Computed values

| formula | symmetry | system | theory | result | expt. |
|---|---|---|---|---|---|
| As2 Co2 La1 | I4/mmm | double counting: fixed, kelvin: 600 | PBEsol+DMFT at 600 K with a fixed double counting, paramagnetic | DMFT gap in the paramagnetic phase 0.0 eV; DMFT mass renormalization 1.9; Sommerfeld constant per formula unit calculated within DMFT 43.5 mJ/(mol K²); largest screened local moment along one axis from paramagnetic DMFT 0.5 μB; largest equal-time local moment along one axis in DMFT 1.44 μB | - |
| Fe10B3 | C2/c | double counting: fixed, kelvin: 600 | PBEsol+DMFT at 600 K with a fixed double counting, paramagnetic | DMFT gap in the paramagnetic phase 0.0 eV; local magnetic moment at long times in dynamical mean-field theory 1.9 μB; instantaneous local moment from dynamical mean-field theory 2.48 μB | - |
| As2 Co4 Sc1 | P4₂/mnm | double counting: fixed, kelvin: 600 | PBEsol+DMFT at 600 K with a fixed double counting, paramagnetic | DMFT gap in the paramagnetic phase 0.0 eV; DMFT mass renormalization 1.6; Sommerfeld constant per formula unit calculated within DMFT 41.4 mJ/(mol K²); largest screened local moment along one axis from paramagnetic DMFT 0.4 μB; largest equal-time local moment along one axis in DMFT 1.48 μB | - |
| Fe4NiP | P-3m1 | double counting: fixed, kelvin: 600 | PBEsol+DMFT at 600 K with a fixed double counting, paramagnetic | DMFT gap in the paramagnetic phase 0.0 eV; largest screened local moment along one axis from paramagnetic DMFT 2.4 μB; largest equal-time local moment along one axis in DMFT 2.63 μB | - |
| Be1 Co2 Si1 | Fm3̄m | double counting: fixed, kelvin: 600 | PBEsol+DMFT at 600 K with a fixed double counting, paramagnetic | DMFT gap in the paramagnetic phase 0.0 eV; DMFT mass renormalization 1.3; Sommerfeld constant per formula unit calculated within DMFT 4.0 mJ/(mol K²); largest screened local moment along one axis from paramagnetic DMFT 0.1 μB; largest equal-time local moment along one axis in DMFT 1.29 μB | - |
| O3-type NaCrO₂ | - | double counting: following, kelvin: 1200 | PBEsol+DMFT at 1200 K, paramagnetic | DMFT gap in the paramagnetic phase 3.0 eV; largest screened local moment along one axis from paramagnetic DMFT 2.9 μB; largest equal-time local moment along one axis in DMFT 3.06 μB | - |
| ScNi4As2 | P42/mnm | double counting: fixed, kelvin: 600 | PBEsol+DMFT at 600 K with a fixed double counting, paramagnetic | DMFT gap in the paramagnetic phase 0.0 eV; DMFT mass renormalization 1.4; Sommerfeld constant per formula unit calculated within DMFT 12.3 mJ/(mol K²); largest screened local moment along one axis from paramagnetic DMFT 0.1 μB; largest equal-time local moment along one axis in DMFT 0.99 μB | - |
| Co1 Cu1 Ni2 | P4/mmm | double counting: fixed, kelvin: 600 | PBEsol+DMFT at 600 K with a fixed double counting, paramagnetic | DMFT gap in the paramagnetic phase 0.0 eV; DMFT mass renormalization 2.3; Sommerfeld constant per formula unit calculated within DMFT 74.9 mJ/(mol K²); largest screened local moment along one axis from paramagnetic DMFT 1.1 μB; largest equal-time local moment along one axis in DMFT 1.68 μB | - |
| Ni2 Sn1 Ti2 | P4₂/mnm | - | PBEsol+DMFT at 600 K with a fixed double counting, paramagnetic | DMFT gap in the paramagnetic phase 0.0 eV; DMFT mass renormalization 1.2; Sommerfeld constant per formula unit calculated within DMFT 8.3 mJ/(mol K²); largest equal-time local moment along one axis in DMFT 1.64 μB; largest screened local moment along one axis from paramagnetic DMFT 0.1 μB | - |
| Fe2 O3 | C2/m | double counting: following, kelvin: 600 | PBEsol+DMFT at 600 K, paramagnetic | DMFT gap in the paramagnetic phase 3.8 eV; largest screened local moment along one axis from paramagnetic DMFT 4.7 μB; largest equal-time local moment along one axis in DMFT 4.75 μB | Fe2 O3 (hematite, R-3c): band gap 2.2 eV |
| Zr6Fe14Co8Zn | Fm-3m | double counting: fixed, kelvin: 600 | PBEsol+DMFT at 600 K with a fixed double counting, paramagnetic | DMFT gap in the paramagnetic phase 0.0 eV; DMFT mass renormalization 2.6; Sommerfeld constant per formula unit calculated within DMFT 369.7 mJ/(mol K²); largest screened local moment along one axis from paramagnetic DMFT 1.5 μB; largest equal-time local moment along one axis in DMFT 2.24 μB | - |
| LaFeBr | P-3m1 | double counting: following, kelvin: 600 | PBEsol+DMFT at 600 K, paramagnetic | DMFT gap in the paramagnetic phase 0.0 eV; DMFT mass renormalization 2.3; Sommerfeld constant per formula unit calculated within DMFT 19.0 mJ/(mol K²); largest screened local moment along one axis from paramagnetic DMFT 1.0 μB; largest equal-time local moment along one axis in DMFT 2.10 μB | - |
| Fe1 Ir1 Mn4 | Cmmm | double counting: fixed, kelvin: 600 | PBEsol+DMFT at 600 K with a fixed double counting, paramagnetic | DMFT gap in the paramagnetic phase 0.0 eV; largest screened local moment along one axis from paramagnetic DMFT 3.2 μB; largest equal-time local moment along one axis in DMFT 3.49 μB | - |
| rhombohedral CoZrF₆ | - | double counting: following, kelvin: 1200 | PBEsol+DMFT at 1200 K, paramagnetic | DMFT gap in the paramagnetic phase 5.0 eV; largest screened local moment along one axis from paramagnetic DMFT 2.9 μB; largest equal-time local moment along one axis in DMFT 2.95 μB | - |
| Fe3 Si1 Ti2 | P6₃/mmc | u: 5.6, j: 0.76, double counting: fixed, kelvin: 600 | PBEsol+DMFT at 600 K with U = 5.6 eV, J = 0.76 eV and a fixed double counting, paramagnetic | DMFT gap in the paramagnetic phase 0.0 eV; DMFT mass renormalization 2.0; Sommerfeld constant per formula unit calculated within DMFT 73.4 mJ/(mol K²); largest screened local moment along one axis from paramagnetic DMFT 0.8 μB; largest equal-time local moment along one axis in DMFT 1.89 μB | - |
| Fe1 Ge2 Hf1 Ru4 | I4₁/amd | double counting: fixed, kelvin: 600 | PBEsol+DMFT at 600 K with a fixed double counting, paramagnetic | DMFT gap in the paramagnetic phase 0.0 eV; largest screened local moment along one axis from paramagnetic DMFT 2.8 μB; largest equal-time local moment along one axis in DMFT 2.93 μB | - |
| CaCoH3 | Pm-3m | double counting: following, kelvin: 600 | PBEsol+DMFT at 600 K, paramagnetic | DMFT gap in the paramagnetic phase 0.0 eV; DMFT mass renormalization 3.5; Sommerfeld constant per formula unit calculated within DMFT 13.4 mJ/(mol K²); largest screened local moment along one axis from paramagnetic DMFT 0.9 μB; largest equal-time local moment along one axis in DMFT 1.46 μB | - |
| Co2VGa | Fm-3m | double counting: fixed, kelvin: 600 | PBEsol+DMFT at 600 K with a fixed double counting, paramagnetic | DMFT gap in the paramagnetic phase 0.0 eV; DMFT mass renormalization 2.0; Sommerfeld constant per formula unit calculated within DMFT 38.2 mJ/(mol K²); largest screened local moment along one axis from paramagnetic DMFT 0.6 μB; largest equal-time local moment along one axis in DMFT 1.83 μB | - |
| Be3 Mn2 Ni1 | P6₃/mmc | double counting: fixed, kelvin: 600 | PBEsol+DMFT at 600 K with a fixed double counting, paramagnetic | DMFT gap in the paramagnetic phase 0.0 eV; largest screened local moment along one axis from paramagnetic DMFT 2.3 μB; largest equal-time local moment along one axis in DMFT 2.88 μB | - |
| Ti3Fe2H2 | I4/mmm | double counting: fixed, kelvin: 600 | PBEsol+DMFT at 600 K with a fixed double counting, paramagnetic | DMFT gap in the paramagnetic phase 0.0 eV; DMFT mass renormalization 1.2; Sommerfeld constant per formula unit calculated within DMFT 3.4 mJ/(mol K²); largest screened local moment along one axis from paramagnetic DMFT 0.0 μB; largest equal-time local moment along one axis in DMFT 1.69 μB | - |
| Co2 Li1 Mn3 O8 | C2/m | double counting: following, kelvin: 600 | PBEsol+DMFT at 600 K, paramagnetic | DMFT gap in the paramagnetic phase 1.9 eV; largest screened local moment along one axis from paramagnetic DMFT 3.9 μB; largest equal-time local moment along one axis in DMFT 3.98 μB | - |
| perovskite MnVO3 | Pnma | double counting: following, kelvin: 600 | PBEsol+DMFT at 600 K, paramagnetic | DMFT gap in the paramagnetic phase 0.0 eV; largest screened local moment along one axis from paramagnetic DMFT 4.8 μB | - |
| Ti3CdH | Pm-3m | - | PBEsol+DMFT at 600 K with a fixed double counting, paramagnetic | DMFT gap in the paramagnetic phase 0.0 eV; DMFT mass renormalization 1.3; Sommerfeld constant per formula unit calculated within DMFT 8.5 mJ/(mol K²); largest equal-time local moment along one axis in DMFT 1.70 μB; largest screened local moment along one axis from paramagnetic DMFT 0.2 μB | - |
| KPdF3 | Pnma | double counting: following, kelvin: 600 | PBEsol+DMFT at 600 K, paramagnetic | DMFT gap in the paramagnetic phase 3.7 eV; largest screened local moment along one axis from paramagnetic DMFT 1.8 μB; largest equal-time local moment along one axis in DMFT 1.88 μB | - |